| compound | system | method | remark | result |
|---|---|---|---|---|
| SiH3Cl* → SiH3* + Cl* on Br-precovered, Si-terminated TaSi2(10-12) (7.9 Br/nm²) | 1.53 nm² cell | harmonic transition-state theory on r²SCAN+rVV10//rev-vdW-DF2 | the same calculation in rev-vdW-DF2 missed its lab check on clean surfaces' barriers; the surface itself rearranges; an adsorbed state may be short-lived; the layer has a lower arrangement that the search missed; the layer rearranges into a higher form than its reference, and a lower one may exist; may include a further rebuilding of the surface | log10 k_fwd (s⁻¹) at 200 °C -11.3; log10 k_fwd (s⁻¹) at 300 °C -7.6; log10 k_fwd (s⁻¹) at 400 °C -5.0 |
| Ge-H cleavage, GeH2(SiH3)-H cluster for SiGe, F⁻ with NH4⁺, aqueous | 3 further explicit waters, etchant at 1 mol/L, its parts already together, direct path with no adduct | DLPNO-CCSD(T)/CBS//B3LYP-D4 plus ωB97M-V/SMD solvation | this method missed its lab check | Gibbs free energy of the reactant complex relative to the separated reactants at 25 °C 35.5 kJ/mol; G(TS) − ΣG(isolated reactants) at 25 °C for Ge–F formation and Ge–H scission with H transfer 156.8 kJ/mol; Gibbs free energy of the product complex relative to the separated reactants at 25 °C 57.8 kJ/mol |